Calculated properties

We ran PET-OMat-S (machine-learned potential) on the Co-Ag compound CoAg (space group P-6m2) and found that its V/N is 14.6 Å³ per atom. We ran HSE06@PBE on cubic perovskite cesium magnesium fluoride and found that its calculated largest energy gap near the Fermi level is 9.088 eV and its calculated energy of the lowest unoccupied state relative to the highest occupied state is 9.088 eV. We ran PBE+D3(BJ) on InGa3P2As2 (010) (space group Cm) (10.0 Å slab) and found that its ionization potential is 5.09 eV. We ran PET-OMAD-S (machine-learned potential) on the (100) facet of Ga4AlP5 (gallium aluminum phosphide) (space group I-4) (4.4 Å slab) and found that its γ_surf is 1.27 J/m². When the (010) facet of Nb-Mo compound NbMo (space group Cmmm) (13.8 Å slab) is calculated with AM05 (remark: doubtful: it includes the strain energy of another functional's geometry), the γ_surf is 2.83 J/m². We ran PBEsol on Sc2CO (10-10) (space group R-3m) (5.6 Å slab) and found that its electronic DOS in a window of about ±0.2 eV centered on the Fermi energy is 0.482 states/eV per atom. Experimentally, In2O3 (Ia-3) has an ionisation energy of 8.15 eV. When rhombohedral indium oxide (0001) (9.7 Å slab) is calculated with PBEsol+D3, the ionization potential is 6.91 eV. We ran SevenNet-0 (machine-learned potential) on a neutral mercury-on-tellurium antisite defect in Hg2STe (space group P-4m2) ((001) biaxial strain ε = -0.5%, 32-atom cell, relative to the pure elements) and found that its ΔEf is 0.61 eV.